## trigonal Ac2I2Sb [P-3m1, No. 164]
rev-vdW-DF2 results
volume: 42.5 Å³ per atom

## TbBe2Si2 [I4/mmm]
r²SCAN results
volume: 14.8 Å³ per atom

## orthorhombic ordered Cs0.5Li0.5H [Cmce, No. 64]
r²SCAN results
volume: 19.5 Å³ per atom

## monoclinic ordered Sn0.5Ge0.5O2 [P2_1/c, No. 14]
r2SCAN+rVV10 results
volume: 10.6 Å³ per atom